Relaxed structures from a DFT study of an As vacancy near the interface of Al2O3 on In-terminated InAs(001)

They can include metastable forms and reference structures, such as a clean host or a free molecule. Learned potentials proposed many of the starting structures, and made any amorphous part.

A periodic cell (Al62As39H2In48O104, charge -3), relaxed in HSE06:
255
Lattice="12.2171 0 0 0 12.2171 0 -0.1269 -0.2775 28.9809" pbc="T T T"
In 3.3 5.484 0.036
In 2.683 0.175 0.329
In 6.32 8.793 0.531
In 8.936 6.142 0.609
In 11.96 9.002 0.574
In 6.153 3.067 0.689
In 9.331 11.774 0.679
As 1.413 4.22 1.472
As 4.456 7.35 1.658
As 1.461 10.588 1.812
As 10.753 1.36 1.903
As 4.402 1.497 1.861
As 7.436 10.62 2.009
As 10.625 7.407 2.125
As 7.545 4.62 2.204
In 0.059 5.794 3.325
In 3.002 8.973 3.265
In 9.159 2.931 3.432
In 2.884 3.018 3.374
In 9.049 9.035 3.477
In 0.024 12.088 3.483
In 5.902 12.173 3.462
In 5.866 6.073 3.559
As 1.51 7.439 4.836
As 7.542 1.424 4.907
As 10.704 4.412 4.944
As 4.455 10.511 4.889
As 10.631 10.565 4.913
As 1.504 1.435 4.958
As 4.387 4.465 5.003
As 7.489 7.561 4.981
In 9.056 5.971 6.425
In 12.154 8.97 6.394
In 9.07 12.079 6.447
In 12.18 2.892 6.537
In 6.048 2.972 6.499
In 6.007 9.081 6.524
In 2.995 12.075 6.47
In 2.895 5.984 6.594
As 10.588 1.366 7.942
As 10.603 7.486 7.907
As 1.462 10.515 7.928
As 4.497 1.411 7.988
As 7.675 4.382 8.014
As 4.546 7.489 8.023
As 7.524 10.618 8.022
As 1.292 4.526 8.113
In 12.139 12.079 9.43
In 2.89 2.935 9.491
In 6.124 5.92 9.51
In 3.003 9.04 9.514
In 9.062 8.98 9.452
In 6.065 -0.02 9.604
In 9.586 3.182 9.698
In 11.556 5.715 9.751
As 1.372 7.375 10.729
As 10.612 10.541 10.946
As 1.22 1.545 11.031
As 7.684 1.583 10.964
As 4.512 4.393 11.004
As 4.474 10.634 11.047
As 7.732 7.338 11.076
In 0.082 8.996 12.294
In 9.086 -0.089 12.445
In 11.463 3.102 12.419
In 9.725 5.745 12.397
In 2.836 5.937 12.37
In 2.898 0.089 12.501
In 6.045 8.935 12.454
In 6.096 2.949 12.604
As 1.315 4.339 13.883
As 4.345 7.474 13.881
As 10.918 7.559 13.931
As 1.424 10.619 13.911
As 7.478 10.628 13.887
As 7.605 4.59 14.093
As 10.616 1.201 14.21
As 4.482 1.413 14.162
In 9.219 9.158 15.111
In 8.702 2.557 15.328
In 3.127 3.277 15.441
In 2.954 9.186 15.42
In 0.042 5.924 15.505
In 5.775 5.958 15.522
H 8.289 7.711 15.675
In 11.992 11.647 15.665
In 5.878 11.861 15.657
O 7.155 1.304 16.016
O 4.719 10.074 16.141
O 10.989 9.892 16.262
O 4.021 4.971 16.43
O 10.94 5.177 16.799
O 6.366 7.527 16.861
O 1.414 6.665 17
O 1.155 0.076 17.212
O 3.739 7.671 17.231
Al 5.132 8.718 17.204
O 8.251 9.818 17.239
O 2.389 2.622 17.325
O 8.916 2.627 17.4
O 1.754 9.625 17.447
Al 3.054 6.034 17.481
Al 7.934 8.073 17.522
O 9.722 7.738 17.637
Al 7.255 1.323 17.77
O 11.477 1.838 17.84
Al 9.809 5.966 17.764
Al 10.761 9.168 17.834
O 6.009 0.044 17.945
Al 0.938 1.689 17.917
O 8.178 5.321 17.851
Al 1.401 8.057 18.101
Al 1.844 11.141 18.345
O 8.665 0.436 18.444
Al 8.226 3.749 18.547
Al 8.659 10.928 18.505
O 5.648 9.586 18.612
Al 9.978 1.742 18.692
O 6.739 2.76 18.745
O 10.418 10.627 18.798
Al 2.951 3.15 18.934
O 2.652 4.897 18.938
O 12.028 8.43 18.876
O 3.401 11.475 18.923
Al 5.076 11.212 18.966
O 7.524 7.722 19.263
O 5.548 5.11 19.438
O 2.353 7.399 19.418
O 10.046 5.897 19.512
O 1.617 2.148 19.594
O 9.23 3.04 19.848
Al 6.397 6.5 19.876
O 8.022 10.218 19.945
O 0.77 11.535 19.855
Al 5.815 3.527 20.042
O 4.241 2.642 20.069
Al 11.179 11.503 20.127
Al 6.563 9.142 20.163
O 10.604 0.923 20.301
Al 1.966 5.738 20.401
O 0.236 6.154 20.356
O 5.281 7.8 20.388
O 11.559 3.376 20.536
Al 11.142 5.02 20.546
Al 11.655 7.803 20.521
Al 3.573 7.911 20.561
O 5.539 10.795 20.751
Al 9.102 6.596 20.872
Al 0.876 2.818 21.043
O 9.904 8.152 20.956
O 7.487 6.068 21.23
O 2.999 9.427 21.244
Al 1.527 -0.042 21.376
Al 10.106 2.38 21.358
Al 8.925 9.726 21.405
O 3.137 6.493 21.513
O 10.594 10.54 21.506
O 3.284 0.106 21.601
Al 4.235 1.652 21.618
O 6.704 3.571 21.576
O 1.743 4.254 21.579
O 5.929 1.084 21.658
O 10.13 5.495 21.895
O 0.288 8.291 21.931
O 7.361 8.801 21.919
Al 4.08 10.681 21.906
O 0.83 1.412 22.099
Al 6.596 11.726 22.214
O 8.774 1.661 22.335
O 8.271 11.152 22.343
O 0.842 10.946 22.424
Al 1.646 9.345 22.463
Al 7.083 2.166 22.61
Al 7.099 5.126 22.693
O 3.841 2.704 22.911
O 10.966 2.977 22.97
O 5.307 5.149 23.016
Al 4.066 6.394 22.972
Al 11.421 10.771 23.065
O 4.842 7.903 23.208
O 5.358 10.934 23.154
Al 8.98 0.185 23.439
Al 1.558 4.61 23.371
O 0.166 5.622 23.438
Al 6.554 8.146 23.362
O 10.851 0.213 23.489
O 8.449 4.311 23.523
Al 12.072 1.707 23.646
Al 10.481 4.942 23.596
O 3.002 10.43 23.592
O 7.167 0.567 23.783
Al 0.032 7.447 23.798
O 1.779 8.257 23.796
Al 4.798 3.709 23.921
O 7.261 6.613 23.928
O 2.904 5.597 24.082
O 6.343 2.822 24.181
O 11.489 9.395 24.153
O 1.112 3.149 24.26
O 10.488 6.729 24.278
Al 4.267 11.316 24.431
O 4.492 0.682 25.041
O 6.585 9.065 24.953
Al 2.614 9.21 25.043
O 8.936 11.333 24.956
Al 8.341 3.626 25.131
O 0.587 0.931 25.243
Al 6.5 1.269 25.326
O 10.065 4.175 25.348
Al 7.493 10.456 25.526
O 4.49 4.425 25.557
Al 7.252 6.367 25.707
O 0.415 7.583 25.668
Al 3.588 6.011 25.77
O 3.489 7.831 25.785
O 4.221 10.169 25.762
O 8.189 2.01 25.899
Al 1.325 2.474 25.869
Al 11.956 9.286 25.882
Al 10.386 6.873 26.001
O 1.407 10.2 25.978
Al 5.149 8.461 26.089
O 7.23 4.61 26.156
O 6.451 11.717 26.209
O 5.633 6.772 26.291
O 11.363 10.93 26.44
Al 0.651 11.807 26.422
O 8.67 7.069 26.46
Al 4.111 1.341 26.633
Al 9.679 11.174 26.574
O 5.649 2.188 26.708
O 2.76 2.304 26.741
Al 5.659 3.965 26.775
O 10.665 8.427 26.841
Al 10.934 4.053 26.861
O 8.41 9.953 26.93
O 0.229 3.182 27.018
O 11.433 5.742 27.01
O 2.382 5.718 27.07
Al 0.803 6.637 27.12
Al 5.129 10.944 27.108
Al 8.733 1.813 27.623
O 9.426 0.196 27.738
Al 9.09 8.555 27.746
O 5.527 9.34 27.674
O 4.061 -0.075 27.752
O 10.115 2.881 27.901
O 0.952 0.368 28.003
H 9.203 5.063 28.133
O 5.025 4.262 28.392
O 0.927 7.622 28.501
O 7.537 1.778 28.833
In 12.007 2.112 28.842
O 7.993 7.717 28.902
O 10.046 9.698 28.943

A periodic cell (Al62As39H2In48O104, charge -2, net moment 1 μB), relaxed in HSE06:
255
Lattice="12.2171 0 0 0 12.2171 0 -0.1269 -0.2775 28.9809" pbc="T T T"
In 3.287 5.515 0.037
In 2.678 0.21 0.33
In 6.323 8.807 0.516
In 8.954 6.193 0.641
In 11.955 9.049 0.57
In 6.139 3.087 0.668
In 9.309 11.807 0.676
As 1.392 4.252 1.468
As 4.459 7.38 1.661
As 1.458 10.63 1.822
As 10.742 1.393 1.901
As 4.391 1.535 1.876
As 7.427 10.645 2.013
As 7.538 4.642 2.188
As 10.627 7.482 2.163
In 0.078 5.851 3.307
In 3.019 9.017 3.252
In 9.152 2.97 3.418
In 2.859 3.061 3.369
In 5.909 -0.009 3.459
In 5.884 6.105 3.548
In 9.052 9.12 3.507
In 0.027 12.145 3.481
As 1.518 7.498 4.831
As 7.554 1.46 4.915
As 10.718 4.449 4.921
As 4.459 10.555 4.892
As 1.482 1.491 4.987
As 4.383 4.507 4.986
As 7.512 7.593 4.98
As 10.62 10.68 4.956
In 9.119 6.019 6.393
In 12.175 9.06 6.358
In 9.082 -0.022 6.532
In 6.011 2.982 6.456
In 6.035 9.129 6.502
In 2.998 12.125 6.461
In 12.15 2.958 6.558
In 2.923 6.05 6.565
As 7.581 4.504 7.925
As 10.634 7.576 7.864
As 1.45 10.597 7.933
As 4.507 1.433 7.999
As 4.554 7.558 7.997
As 7.557 10.639 8.029
As 10.568 1.525 8.103
As 1.368 4.539 8.089
In 2.929 2.953 9.531
In 6.106 6.02 9.527
In 9.053 8.973 9.482
In 3.072 9.159 9.47
In 12.122 12.1 9.492
In 6.05 -0.05 9.587
In 11.924 6.025 9.613
In 9.074 3.143 9.693
As 1.576 7.504 10.796
As 4.581 4.386 11
As 10.648 10.5 10.973
As 1.304 1.492 11.058
As 7.589 1.466 11.108
As 7.812 7.27 11.082
As 4.55 10.613 11.094
In 10.098 5.342 11.742
In 2.98 5.952 12.387
In 0.092 8.94 12.367
In 6.147 8.88 12.483
In 9.152 12.063 12.506
In 2.926 -0.002 12.551
In 11.802 2.946 12.654
In 6.08 2.966 12.717
As 10.874 7.203 13.647
As 1.482 4.37 13.93
As 4.442 7.458 13.932
As 7.578 10.55 13.947
As 1.456 10.53 13.969
As 7.642 4.603 14.083
As 4.484 1.358 14.193
As 10.639 1.152 14.286
In 9.329 8.886 14.938
In 8.693 2.568 15.333
In 3.203 3.242 15.512
In 0.036 5.88 15.479
In 2.981 9.097 15.514
In 5.823 5.874 15.586
H 8.256 7.643 15.6
In 11.998 11.539 15.701
In 5.903 11.819 15.658
O 7.18 1.258 15.997
O 4.775 10.032 16.138
O 10.997 9.729 16.156
O 4.023 4.97 16.484
O 11.021 5.024 16.791
O 1.406 6.708 16.947
O 6.437 7.476 16.907
O 1.15 0.038 17.225
O 3.804 7.666 17.204
Al 5.215 8.688 17.204
O 2.385 2.59 17.341
O 8.896 2.581 17.406
O 8.546 9.646 17.399
Al 3.035 6.069 17.502
O 9.767 7.55 17.518
O 1.736 9.596 17.458
Al 8.009 7.932 17.58
Al 9.853 5.813 17.719
Al 7.258 1.303 17.756
O 11.461 1.795 17.84
O 8.188 5.247 17.767
Al 10.551 9.155 17.765
O 6.012 0.021 17.919
Al 0.921 1.658 17.92
Al 1.256 8.056 18.097
Al 1.849 11.108 18.363
O 8.643 0.414 18.468
Al 8.198 3.712 18.546
O 5.781 9.581 18.58
Al 8.702 10.919 18.57
Al 9.967 1.714 18.703
O 6.706 2.733 18.733
O 11.901 8.435 18.847
O 10.473 10.675 18.76
Al 2.92 3.151 18.949
O 2.609 4.897 18.931
O 3.429 11.393 18.904
Al 5.108 11.175 18.951
O 7.601 7.629 19.338
O 5.542 5.091 19.424
O 2.313 7.397 19.353
O 9.986 5.826 19.482
O 1.586 2.141 19.594
O 9.189 2.997 19.848
Al 6.353 6.481 19.914
O 0.795 11.527 19.873
Al 5.797 3.507 20.041
O 8.036 10.209 19.986
O 4.214 2.641 20.079
Al 11.203 11.5 20.126
Al 6.578 9.137 20.192
O 10.609 0.915 20.315
O 0.189 6.178 20.341
O 5.251 7.815 20.323
Al 1.914 5.739 20.384
O 11.516 3.394 20.519
Al 11.613 7.835 20.517
Al 3.533 7.918 20.509
Al 11.098 5.04 20.566
O 5.538 10.763 20.743
Al 9.017 6.621 20.78
O 9.874 8.151 20.944
Al 0.823 2.812 21.028
O 2.977 9.42 21.231
O 7.433 6.068 21.268
Al 1.526 -0.041 21.396
Al 10.081 2.373 21.356
Al 8.926 9.717 21.444
O 3.103 6.505 21.471
O 10.596 10.534 21.504
O 3.283 0.093 21.599
Al 4.22 1.647 21.626
O 6.679 3.566 21.58
O 1.693 4.256 21.557
O 5.915 1.073 21.654
O 10.066 5.541 21.88
O 0.274 8.304 21.924
O 7.345 8.79 21.936
Al 4.076 10.663 21.895
O 0.82 1.415 22.099
Al 6.594 11.726 22.229
O 8.75 1.657 22.34
O 0.838 10.95 22.445
O 8.266 11.14 22.378
Al 1.639 9.344 22.47
Al 7.06 2.164 22.608
Al 7.069 5.135 22.723
O 3.823 2.696 22.923
O 10.944 2.966 22.945
Al 4.025 6.404 22.942
O 5.265 5.159 22.996
Al 11.414 10.776 23.068
O 5.346 10.934 23.148
O 4.824 7.904 23.16
Al 1.481 4.608 23.336
O 0.107 5.638 23.406
Al 6.529 8.146 23.385
Al 8.967 0.195 23.453
O 10.838 0.213 23.494
O 8.439 4.333 23.528
Al 12.048 1.709 23.635
Al 10.409 4.99 23.582
O 3.002 10.407 23.586
O 7.142 0.577 23.789
Al -0.004 7.461 23.784
O 1.762 8.248 23.806
Al 4.774 3.726 23.912
O 2.831 5.591 24.032
O 7.217 6.614 23.98
O 6.324 2.847 24.177
O 11.478 9.394 24.153
O 1.063 3.161 24.252
O 10.456 6.761 24.284
Al 4.257 11.308 24.429
O 4.472 0.677 25.045
O 6.564 9.093 24.959
Al 2.633 9.195 25.039
O 8.922 11.36 24.974
Al 8.324 3.641 25.136
O 0.59 0.931 25.233
Al 6.479 1.291 25.328
O 10.049 4.189 25.341
O 4.479 4.516 25.541
Al 7.479 10.478 25.538
Al 3.417 5.979 25.717
O 0.384 7.568 25.672
Al 7.286 6.4 25.767
O 3.538 7.784 25.75
O 4.201 10.164 25.772
O 8.166 2.022 25.898
Al 1.296 2.484 25.855
Al 11.962 9.299 25.879
Al 10.415 6.906 26.01
O 1.412 10.188 25.978
Al 5.177 8.457 26.15
O 7.23 4.627 26.171
O 6.435 11.742 26.22
O 11.365 10.947 26.426
Al 0.659 11.811 26.412
O 5.781 6.865 26.493
O 8.717 7.091 26.499
Al 4.085 1.38 26.615
Al 9.68 11.187 26.58
O 5.616 2.243 26.685
O 2.748 2.364 26.706
Al 5.637 4.03 26.769
Al 10.907 4.064 26.855
O 10.692 8.456 26.872
O 8.408 9.966 26.935
O 0.195 3.176 27.012
O 11.408 5.747 27.034
O 2.306 5.71 27.07
Al 0.754 6.65 27.15
Al 5.097 10.984 27.105
Al 8.707 1.823 27.617
O 4.032 -0.028 27.745
O 9.43 0.218 27.74
O 5.498 9.402 27.713
Al 9.1 8.574 27.751
O 10.079 2.901 27.9
O 0.951 0.385 27.993
H 9.227 5.081 28.191
O 4.993 4.282 28.393
O 0.92 7.638 28.524
O 7.51 1.763 28.831
In 11.968 2.11 28.817
O 8.018 7.762 28.937
O 10.049 9.745 28.944

A periodic cell (Al62As39H2In48O104, charge -4, net moment 1 μB), relaxed in HSE06:
255
Lattice="12.2171 0 0 0 12.2171 0 -0.1269 -0.2775 28.9809" pbc="T T T"
In 3.298 5.531 0.07
In 2.576 0.436 0.333
In 6.343 8.833 0.54
In 11.988 9.101 0.61
In 6.158 3.13 0.722
In 8.992 6.221 0.689
In 9.354 11.811 0.704
As 1.379 4.308 1.493
As 4.465 7.42 1.677
As 1.49 10.701 1.816
As 10.734 1.444 1.909
As 4.443 1.549 1.911
As 7.446 10.673 2.029
As 7.562 4.686 2.226
As 10.647 7.539 2.2
In 0.113 5.911 3.345
In 3.001 9.068 3.264
In 2.864 3.077 3.35
In 5.952 0.036 3.498
In 9.155 2.983 3.457
In 9.058 9.159 3.545
In 0.016 12.168 3.473
In 5.891 6.146 3.567
As 10.723 4.492 4.939
As 1.514 7.567 4.881
As 4.471 10.591 4.899
As 1.471 1.522 4.984
As 7.568 1.496 4.977
As 4.367 4.541 4.967
As 7.521 7.624 5.009
As 10.619 10.725 4.991
In 9.115 6.031 6.433
In 12.147 9.095 6.407
In 2.986 -0.062 6.457
In 5.974 3.024 6.454
In 6.034 9.166 6.516
In 9.113 0.037 6.587
In 12.132 2.971 6.575
In 2.937 6.086 6.558
As 7.521 4.536 7.917
As 10.628 7.588 7.922
As 4.501 1.451 8.002
As 4.539 7.602 8.003
As 1.43 10.65 7.953
As 7.568 10.671 8.034
As 1.411 4.545 8.065
As 10.537 1.608 8.174
In 12.1 -0.063 9.513
In 2.944 2.971 9.545
In 6.11 6.09 9.537
In 9.009 8.988 9.522
In 3.06 9.204 9.469
In 6.05 -0.032 9.587
In 12.02 6.035 9.605
In 9.014 3.302 9.77
As 1.612 7.537 10.821
As 4.6 4.407 11.004
As 10.646 10.515 10.982
As 1.345 1.489 11.081
As 7.585 1.472 11.09
As 7.776 7.317 11.132
As 4.534 10.648 11.089
In 10.367 5.011 11.635
In 3.005 5.96 12.402
In 0.05 8.906 12.378
In 6.126 8.924 12.429
In 9.146 12.083 12.506
In 2.932 -0.015 12.556
In 6.084 2.95 12.708
In 11.947 2.928 12.732
As 10.823 7.102 13.568
As 4.469 7.473 13.94
As 7.596 10.531 13.945
As 1.569 4.379 13.999
As 1.443 10.512 13.96
As 7.638 4.593 14.085
As 4.504 1.327 14.204
As 10.659 1.15 14.296
In 9.35 8.826 14.878
In 8.698 2.561 15.326
In 3.272 3.224 15.532
In 0.025 5.89 15.453
In 2.988 9.093 15.488
In 5.84 5.865 15.583
H 8.254 7.642 15.622
In 5.933 11.791 15.641
In 11.987 11.519 15.685
O 7.194 1.24 16.003
O 10.994 9.701 16.138
O 4.769 10.027 16.158
O 4.067 4.959 16.517
O 11.029 5.024 16.789
O 1.41 6.696 16.945
O 6.429 7.466 16.923
O 1.145 0.031 17.222
O 3.796 7.655 17.24
Al 5.204 8.676 17.212
O 2.409 2.575 17.347
O 8.904 2.572 17.408
O 8.547 9.637 17.409
Al 3.039 6.053 17.487
O 9.76 7.536 17.521
O 1.739 9.59 17.459
Al 8.007 7.926 17.569
Al 9.851 5.801 17.712
Al 10.538 9.146 17.745
Al 7.263 1.287 17.758
O 8.186 5.233 17.767
O 6.027 0.006 17.933
Al 0.934 1.653 17.911
O 11.474 1.809 17.855
Al 1.259 8.048 18.087
Al 1.851 11.102 18.353
O 8.651 0.407 18.474
Al 8.198 3.699 18.543
O 5.777 9.571 18.587
Al 8.701 10.911 18.572
Al 9.973 1.71 18.7
O 6.708 2.718 18.735
O 10.475 10.668 18.748
O 11.894 8.422 18.827
O 2.608 4.894 18.929
O 3.427 11.396 18.905
Al 2.926 3.148 18.951
Al 5.106 11.166 18.95
O 7.604 7.615 19.34
O 5.543 5.074 19.429
O 2.284 7.399 19.375
O 9.977 5.814 19.478
O 1.591 2.135 19.59
O 9.186 2.988 19.85
Al 6.349 6.469 19.909
O 0.794 11.514 19.869
Al 5.8 3.492 20.043
O 8.032 10.2 19.988
O 4.215 2.631 20.083
Al 11.203 11.489 20.114
Al 6.574 9.125 20.193
O 10.606 0.903 20.312
O 0.174 6.159 20.332
O 5.246 7.801 20.316
Al 1.903 5.738 20.375
O 11.51 3.382 20.522
Al 11.606 7.819 20.491
Al 3.528 7.905 20.507
Al 11.083 5.025 20.566
O 5.534 10.752 20.748
Al 9.003 6.613 20.769
O 9.869 8.138 20.938
Al 0.822 2.804 21.016
O 2.977 9.414 21.22
O 7.422 6.059 21.27
Al 1.524 -0.056 21.39
Al 10.07 2.356 21.354
Al 8.923 9.704 21.441
O 1.691 4.248 21.543
O 3.102 6.488 21.467
O 10.591 10.519 21.486
O 3.279 0.082 21.602
Al 4.215 1.636 21.63
O 6.68 3.554 21.581
O 5.908 1.062 21.654
O 10.047 5.525 21.875
O 0.274 8.295 21.887
O 7.341 8.776 21.936
Al 4.073 10.648 21.905
O 0.807 1.401 22.077
Al 6.589 11.714 22.23
O 8.738 1.637 22.334
Al 1.63 9.325 22.445
O 0.836 10.935 22.442
O 8.261 11.125 22.378
Al 7.053 2.152 22.612
Al 7.06 5.124 22.726
O 3.818 2.691 22.921
O 10.92 2.948 22.941
Al 4.016 6.392 22.943
O 5.257 5.146 22.997
O 4.818 7.895 23.135
Al 11.405 10.753 23.052
O 5.349 10.917 23.153
Al 1.474 4.602 23.321
O 0.097 5.63 23.378
Al 6.518 8.136 23.387
Al 8.956 0.177 23.459
O 10.82 0.187 23.474
O 8.431 4.324 23.534
Al 12.037 1.694 23.609
Al 10.389 4.976 23.578
O 3.011 10.388 23.576
O 7.133 0.567 23.787
Al -0.014 7.445 23.77
O 1.764 8.222 23.771
Al 4.765 3.716 23.922
O 2.824 5.574 24.032
O 7.201 6.604 23.986
O 11.466 9.347 24.108
O 6.317 2.838 24.172
O 1.051 3.151 24.214
O 10.443 6.736 24.278
Al 4.26 11.287 24.439
O 4.463 0.664 25.029
O 6.542 9.085 24.959
Al 2.624 9.17 25.013
O 8.894 11.35 24.982
Al 8.322 3.634 25.146
O 0.589 0.912 25.15
Al 6.476 1.282 25.332
O 10.044 4.188 25.344
O 4.482 4.519 25.545
O 0.388 7.548 25.646
Al 7.454 10.468 25.551
Al 3.405 5.966 25.723
O 3.539 7.771 25.727
Al 1.289 2.458 25.812
Al 7.267 6.387 25.777
Al 11.938 9.267 25.845
O 4.178 10.155 25.787
O 8.167 2.012 25.892
O 1.382 10.155 25.906
Al 10.391 6.87 26.005
O 7.219 4.615 26.173
Al 5.165 8.457 26.169
O 6.407 11.73 26.223
O 11.331 10.923 26.334
Al 0.631 11.774 26.309
O 5.773 6.866 26.508
O 8.702 7.06 26.505
Al 4.077 1.367 26.605
O 2.754 2.372 26.639
Al 9.66 11.166 26.593
O 5.605 2.236 26.665
Al 5.63 4.014 26.783
O 10.671 8.435 26.829
Al 10.922 4.043 26.854
O 8.387 9.942 26.933
O 0.212 3.174 26.965
O 11.407 5.737 27.027
O 2.303 5.725 27.083
Al 0.744 6.655 27.148
Al 5.062 10.987 27.131
Al 8.722 1.827 27.622
O 9.397 0.2 27.743
O 5.489 9.405 27.723
O 4.017 -0.007 27.756
O 0.91 0.336 27.85
Al 9.109 8.568 27.752
O 10.11 2.878 27.89
H 9.277 5.09 28.251
O 4.992 4.283 28.401
O 0.89 7.682 28.492
O 7.501 1.837 28.804
In 12.076 2.077 28.809
O 8.034 7.774 28.946
O 10.082 9.769 28.895
